an Ti atom inserted into amorphous WN (relaxed from the largest voids, mean over sites) was studied in PBEsol on r2SCAN geometries (remark: not checked against measurements; a learned potential made the glass), where its E_sol vs. bulk Ti equals -2.62 eV. an Zn atom inserted into amorphous ZrO2 (charge +2, Fermi level at mid-gap, mean over cells' lowest sites) was studied in DFT (r2SCAN) (remark: not checked against measurements; a learned potential made the glass), where its E_sol vs. bulk Zn equals -1.17 eV and its solution energy with a gas-phase Zn atom as reference equals -2.64 eV. an extra Bi atom in fluorosilicate glass (SiOF) with 7% F (charge +3, Fermi level at mid-gap, mean over cells' lowest sites) was studied in HSE06 on r2SCAN geometries (remark: not checked against measurements; the glass is a bond-switching model), where its solution energy with a gas-phase Bi atom as reference equals 4.75 eV. Ni on Mo's site in Mo2C (Pbcn) (rich limits set by the pure elements or spontaneous vacancies, ignoring other compounds) was studied in RPBE on r2SCAN geometries (remark: not checked against measurements), where its E_sol(Ni), Mo-rich, μ_Ni = E_bulk(Ni) equals 1.09 eV and its E_sol(Ni), C-rich, μ_Ni = E_bulk(Ni) equals 0.81 eV.